First-principles data

[ωB97X-D3(BJ)] gaseous NbF5(NCMe)⁺, doublet, rearranged, cation of: (acetonitrile)pentafluoroniobium: distance between the closest pair of niobium and fluorine atoms = 1.791 Å, Nb–N distance = 3.300 Å
[DFT-r2SCAN] amorphous In-Zn-O with In:Zn = 5:1, O atom (bonded to 3 In and 1 Zn; 2.93 Å from the defect) at an O vacancy holding two H (charge +2; as one H on metal and a hydroxyl; the missing O was bonded to 2 In and 1 Zn; nearest metals Zn at 1.8 Å, In at 2.2 Å, In at 2.5 Å, In at 3.4 Å and In at 3.4 Å) (remark: not checked against measurements; a learned potential made the glass; without the cell's charged background, about 0.2 eV higher per unit of positive charge; with the core hole its sign may differ): initial-state contribution to the O 1s binding energy shift from the average over O atoms in the defect-free film = 0.62 eV, O 1s binding energy shift in the initial-state approximation, relative to the same atom without the defect = 0.27 eV
[r²SCAN+rVV10] adsorbed Pd monomer on clean α-Al₂O₃(0001) (remark: this method missed its lab check on barriers): adatom migration barrier for hopping in the most favourable direction = 0.302 eV
[DFT-PBEsol] bare ruthenium (0001) substrate, band of the antisymmetric Ru-C stretch of CH2 bonded to three Ru (the lower in wavenumber of 2 such; one mode per cell) at the reacting site after the step Me* → CH2* + H* (earlier: Me is adsorbed alone), simulation cell of 1.0 nm² (remark: the product may have lower forms): mean bond distance of the stretching bonds = 2.111 Å
[DFT-PBEsol] zinc blende ZnS with Ca on 25% of the cation sites, stress-free, one quasi-random Zn36Ca12S48 cell (remark: not checked against measurements): lattice parameter a = 5.538 Å
[LAK on r²SCAN geometries] amorphous Ga-Zn-O with Ga:Zn = 1:2, Ga atom (bonded to 4 O; 3.72 Å from the defect) at an O vacancy with one H 2.1 Å away (charge +1; as H on metal; the missing O was bonded to 3 Ga; the metals nearest to the vacant site are Ga at 1.9 Å, Ga at 2.2 Å, Ga at 2.4 Å, Zn at 2.6 Å and Zn at 2.7 Å) (remark: such values missed their lab check; a learned potential made the glass; the sign means little, as η is near 1): ⁷¹Ga quadrupole coupling C_Q (eQV_zz/h) = 12.7 MHz
[rev-vdW-DF2] Mg in place of one Zr atom 1.1 Å below the Si-terminated ZrSi2(021) surface, axes c < a < b (remark: this method missed its lab check on pure metals): reaction energy ΔE for host + Mg(s) → Mg-substituted host + Zr(s) = 2.10 eV, solute segregation energy (zero at the corresponding site 4.6 Å deep, negative where this site is more stable) = -0.93 eV
[r²SCAN+rVV10] a shorted capacitor of polar (Pca21) Hf0.5Zr0.5O2 (001) between RuAl(110) electrodes, 8 cation planes thick, ordered alloy, CsCl-type RuAl strained to fit the film, abrupt single-domain model, polarization counted from cubic fluorite, with 1/2 O removed for each outermost cation at its top interface, polarized toward the top interface, planes counted from the interface that the polarization points away from (remark: not checked against measurements): mean cation Bader charge q_Bader in cation plane 7 = 2.66 e, mean cation Bader charge q_Bader in cation plane 8 = 2.19 e
[r²SCAN + T-matrix and Boltzmann transport] InAs, gold at the indium position (AuIn), neutral defect with 2 unpaired electrons, concentration 1 × 10²⁰ cm⁻³ (remark: this method missed its lab check; leaves out scattering by the defect's spin or reorientation; the host's gap nearly or wholly closes in this functional; sensitive to a small gap between the defect's levels): κ_lat at 300 K with the defects modeled as pure mass disorder = 17.6 W/(m K), LTC at 300 K with the defect modelled solely by changes in interatomic force constants = 10.1 W/(m K)
[harmonic transition-state theory on r²SCAN+rVV10//rev-vdW-DF2] reaction Sc(cyclo[CCHCHCHCH])(Cp)* → Sc(Cp)* + cyclo[CCHCHCHCH]* on Sc/Si-terminated ScSi(010) (axes c < a < b) (remark: the same calculation in rev-vdW-DF2 missed its lab check on barriers; a much lower path may exist; no saddle, and the path may rise further): log10 of the forward rate constant in s⁻¹ at 200 °C = -11.5, log10 of the forward rate constant in s⁻¹ at 300 °C = -7.1, log10 of the forward rate constant in s⁻¹ at 400 °C = -3.9, log10 of the reverse reaction rate per site in s⁻¹ at unit coverages and 300 °C = 6.1
[PBEsol ΔSCF on HSE06 geometries] Si(110) with an overlayer of SiO₂, Si atom (bonded to 1 O at 1.62 Å and 3 Si at 2.32 to 2.34 Å; bonded to the added O; 3.2 Å into the Si from the interface) at interstitial O (charge 0; 2.0 Å into the Si from the interface) in a stack (remark: atoms' shifts narrowly missed their lab check; one small model of the interface; the frozen core made Si's shifts 12% too large in test molecules): ΔE_B(Si 2p) referenced to the mean E_B inside the Si without the defect = 0.63 eV, Si 2p initial-state shift with respect to the average binding energy in the interior of the silicon without the defect = 0.30 eV, Si 2p XPS shift, screening part (ref. average peak position inside defect-free silicon) = 0.33 eV
[DFT-HSE06] c-In₂O₃, tellurium at the oxygen position (TeO), lowest-energy configuration for each charge state (remark: not checked against measurements): change in defect formation energy at -1.5% volumetric strain under hydrostatic deformation, charge state 0 = 428 meV, change in defect formation energy at +1.5% volumetric strain under hydrostatic deformation, charge state 0 = -422 meV, strain-induced change in formation energy of the defect in charge state 0, most favourable orientation, (001) biaxial strain of -2% = 425 meV, strain-induced change in formation energy of the defect in charge state 0, most favourable orientation, (001) biaxial strain of +2% = -673 meV, strain-induced shift in formation energy for the lowest-energy defect orientation, uniaxial stress along [110], -1% strain, q = 0 = 39 meV, strain-induced shift in formation energy for the lowest-energy defect orientation, uniaxial stress along [110], +1% strain, q = 0 = -175 meV
[RPBE on r²SCAN geometries] substitutional Zr on the Ru site in amorphous Ru₅₀Ti₅₀, average over sites (remark: not checked against measurements; a learned potential made the glass; only 1 site gave a value; sites were chosen for an easy hop of the host's atom): migration barrier into a neighboring Ru vacancy = 0.21 eV
[DFT-PBEsol] ZrO₂, orthorhombic Pbca, antipolar, V_O site fraction 3.12%, uncompensated, in its most stable orientation for a coherent match to the (111) plane of the polar polymorph under 0% biaxial strain, Zr₃₂O₆₂ supercell (remark: not checked against measurements): total energy relative to the ferroelectric orthorhombic (Pca2_1) film = -13.4 meV per formula unit
[r²SCAN+rVV10] single Ca atom on freestanding 1H-MoSe₂ monolayer with an Se divacancy formed by removing the top and bottom Se atoms of one column (remark: not checked against measurements): energy barrier for passing through the monolayer from the landing site = 3.59 eV
[PBE0-D3(BJ) on r²SCAN+rVV10 geometries] amorphous TiO2, reaction Ti-O + H2S → Ti-SH + H-O of one molecule with one Ti-O bond, at one 1.88 Å bond picked for a low transition state, with the attacked Ti bonded to 6 O, and the leaving O to 3 Ti at angles of 94° and 131° to the bond (remark: the same calculation in r2SCAN+rVV10 missed its lab check on reaction energies; a learned potential made the glass; other bonds change too; the search is unsure in glasses with a metal; the attacked bond doesn't fully break; includes a lasting rearrangement of the glass): ΔE_r with respect to the isolated gas molecule and the empty glass host (exothermic if < 0) = 0.07 eV
[PBEsol ΔSCF on r²SCAN geometries] GaN, arsenic–lithium complex (AsN–LiGa), charge 0, atom: Li with 3 N at 1.91 to 1.94 Å, 1 As at 2.39 Å and 2 Ga at 2.55 Å, part of the defect (remark: such values missed their lab check, which had only other elements; HSE06 may give another structure): Li 1s binding energy minus that of lithium substituting for gallium in charge state -2 = 1.77 eV
[DFT (LDA)] polar o-HfO₂ co-doped on the cation sublattice with Sc (3.12%) and V (3.12%), zero stress, one Hf₃₀ScVO₆₄ SQS supercell, best unconstrained minimum-energy path found for switching 32 f.u. (remark: not checked against measurements): ferroelectric switching energy barrier = 52.0 meV per formula unit
[CCSD(T)//ωB97X-D3(BJ)] gas-phase ligand exchange between HfH₃F and SiH₄ to form HfH₄ and SiH₃F (remark: not checked against measurements): enthalpy of reaction at 298 K = 131.6 kJ/mol
[r²SCAN+rVV10//rev-vdW-DF2] WF₆* on Si-terminated tetragonal WSi₂(112) precovered with 14.5 Si*/nm², A = 1.24 nm² (remark: the same calculation in rev-vdW-DF2 missed its lab check on clean surfaces; an adsorbed state may be short-lived; the search may have missed a lower arrangement of the layer): adsorption energy ΔE_ads (exothermic negative) = -0.44 eV
[r²SCAN+rVV10] non-crystalline La₂O₃, reaction La-O + H2 → La-H + H-O of one molecule with one La-O bond, site: 2.31 Å La–O bond (typical), attacked La CN 5 (O), leaving O with 4 La neighbours at 98°, 103° and 124° to the bond, end point of the reaction (remark: a learned potential made the glass; other bonds change too; the attacked bond doesn't fully break): distance between the attacked La and the leaving O = 2.60 Å, distance between the attacked La and the attacking H of the molecule = 2.31 Å, interatomic distance between the reacting molecule's attacking H and the migrating H = 2.82 Å, r(leaving O···transferred H) = 0.99 Å
[PBEsol on HSE06 geometries] 4H-SiC (space group P63mc), Si on C's site next to interstitial F, 4H polytype, charge 0, spin 1/2, on the hexagonal site of C, about Cs symmetry, nucleus: C with 4 Si at 1.85 to 1.91 Å, 3.19 Å from the atom with the most spin, mean of 2 alike (remark: this charge is never the stable one): ¹³C Fermi contact term a = 5.66 MHz, axial component b of the carbon-13 hyperfine tensor (A∥ = a + 2b) = 4.71 MHz, atomic spin population (Voronoi partitioning) = 0.042 electrons
[r²SCAN+rVV10] erbium- and tantalum-doped TiO₂ anatase (1 Er and 1 Ta in place of titanium in 16 formula units), lowest in energy of the arrangements tried, cell shape and volume relaxed (remark: this method missed its lab check; the rutile cell can't hold a distortion that may lower it; these methods wrongly put other TiO2 phases below rutile): E_rel (rutile reference) = 7.7 meV per formula unit
[r²SCAN+rVV10] α-cristobalite SiO₂(101) surface with 4.9 single silanol groups per nm², band of the O-H stretch of weakly hydrogen-bonded OH bonded to Si (the lower in wavenumber of 2 such; one mode per cell) at the reacting site after the step O-SiMe3* + MoO2Cl2 → O-MoO2Cl* + SiMe3Cl (earlier: SiMe3(NMe2) binds at O-H and loses NMe2 as HNMe2), simulation cell of 1.6 nm² (remark: not checked against measurements; the product may have lower forms): integrated IR absorption intensity per cell, polarised along the surface normal = 4.4 km/mol